formula	symmetry	case	theory	isomer shift against InSb (Sb) [mm/s]	quadrupole coupling (Sb) [mm/s]	field gradient Vzz (Sb) [×10²¹ V/m²]	field gradient's asymmetry (Sb)
Pt6CuSb	P4/mmm	121Sb Mössbauer spectrum	r²SCAN	-0.30	-1.52	3.47	0.00